DFT results

Calculations on a neutral Mg vacancy (site 1 of 2) in Mg7TiH16 (space group Fm-3m) (24-atom cell) with r²SCAN yield a near-Fermi-level density of states (DOS, window half-width ≈ 0.4 eV) of 0.178 states/eV per atom, a net spin magnetic moment per cell of 0.675 μB and a maximum atom-resolved spin moment of 0.328 μB.
Calculations on a substitutional P impurity at the Te site (next to 1 Cd and 3 Zn) in Cd2Zn2S3Te (space group P3m1) (1 in every 6 substituted) with vdW-DF (remark: doubtful: it includes the strain energy of another functional's geometry) yield a ΔE_sub of 0.7 eV.
Calculations on KInP (space group P-1) with HSE06 yield a volume per atom of 29 Å^3/atom.
Calculations on Sc3CoIn2(110) surface (space group P4/mmm) (4.5 Å thin film) with HSE06 yield a computed VBM–CBM gap of 0.0 eV.
Calculations on La3Pt2NiSn3 (space group P-62m) with HSE06 yield a near-Fermi-level density of states (DOS, window half-width ≈ 0.2 eV) of 0.276 states/eV per atom.
Calculations on Mg4Pd5Bi4 (space group R3m) with r2SCAN+SOC yield a near-Fermi-level density of states (DOS, window half-width ≈ 0.4 eV) of 0.356 states/eV per atom.
With HSE06, we obtain for Cu substituting for Au (site 1 of 4) in Au4In3Sn3 (space group P3m1) (1 in 12) a ΔE_sub of 0.5 eV.
With r²SCAN, we obtain for B4AsP3 (space group P-43m) an electron effective mass m* of 0.31 m₀.
With GGA-PBEsol, we obtain for a neutral Cu antisite on the Pd site in Pd2CuIn (space group P4/mmm) (32 atoms per supercell) a near-Fermi-level density of states (DOS, window half-width ≈ 0.4 eV) of 0.264 states/eV per atom.
Calculations on a neutral Ga antisite on the Co site in Co2Ga3 (space group P-3m1) (30-atom supercell, Ga-rich conditions) with SevenNet-0 (machine-learned potential) yield a formation energy E_f of 0.0 eV.
Calculations on SrCa2In2As4 (space group C2/m) with r²SCAN yield a Sr3In2As4–Ca3In2As4 mixing energy (C2/m endmembers as reference) of 5.966 meV atom⁻¹.
With PET-OMAD-S (machine-learned potential), we obtain for Sb substituting for Te in HfTiSe3Te (space group P3m1) (1 in 4) (remark: doubtful: it includes the strain energy of another functional's geometry) a ΔE_sub of 1.1 eV.
Calculations on a substitutional Si impurity at the P site in Zn2Sn2PAs3 (space group C2) (1 in every 4 substituted) with GGA-PBEsol yield a ΔE_sub of 1.2 eV.
With r²SCAN, we obtain for a substitutional In impurity at the Zr site in Zr3SnO8 (space group P-43m) (1 in every 12 substituted) a net spin magnetic moment per cell of 1 μB and a maximum atom-resolved spin moment of 0.050 μB.
Calculations on InGaAlP3 (space group Cmc2_1) with r2SCAN+D3(BJ) yield a volume per atom of 22 Å^3/atom.
With LDA, we obtain for PdNi7 (space group Fm-3m) a near-Fermi-level density of states (DOS, window half-width ≈ 0.4 eV) of 1.629 states/eV per atom, a spin polarization around the Fermi energy of -57.52 % and a maximum atom-resolved spin moment of 0.683 μB.
With rSCAN, we obtain for a neutral Ti antisite on the Mo site in TiMoMn4 (space group F-43m) (24-site supercell, all Δμ = 0 relative to the elemental phases) (remark: doubtful: it includes the strain energy of another functional's geometry) a formation energy E_f of -0.7 eV.
Calculations on a neutral Rh antisite on the Cu site (next to 12 Cu) in RhCu7 (space group Fm-3m) (32 atoms per supercell) with GGA-PBEsol yield a near-Fermi-level density of states (DOS, window half-width ≈ 0.4 eV) of 0.633 states/eV per atom.
With r²SCAN, we obtain for a substitutional B impurity at the Si site in zircon-type ZrSiO4 (1 in every 8 substituted) a net spin magnetic moment per cell of 1 μB and a maximum atom-resolved spin moment of 0.181 μB.
With GGA-PBEsol, we obtain for the (100) surface of Cu4Al (space group P21/m) (8.4 Å film) a computed VBM–CBM gap of 0.0 eV.
Calculations on the (110) surface of ZnV2O6 (space group Amm2) (7.4 Å film) with OFR2 (remark: doubtful: it includes the strain energy of another functional's geometry) yield a surface energy γ of 0.3 J/m2.
Calculations on a neutral Se antisite on the Te site (next to 2 Cd and 2 Zn) in CdZn3Se2Te2 (space group Amm2) (32 atoms per supercell) with HLE16 yield a computed largest Eg near the Fermi energy of 1.772 eV and a computed energy separation between the highest filled and lowest empty states of 1.772 eV.
Calculations on the (010) surface of HfWTi2O8 (space group Cmmm) (10.0 Å film) with HSE06 yield a computed VBM–CBM gap of 0.0 eV.
With GGA-PBEsol, we obtain for ErMn2Si2(100) surface (space group I4/mmm) (7.7 Å thin film) a near-Fermi-level density of states (DOS, window half-width ≈ 0.2 eV) of 1.782 states/eV per atom, a spin polarization around the Fermi energy of -72.22 % and a maximum atom-resolved spin moment of 2.555 μB.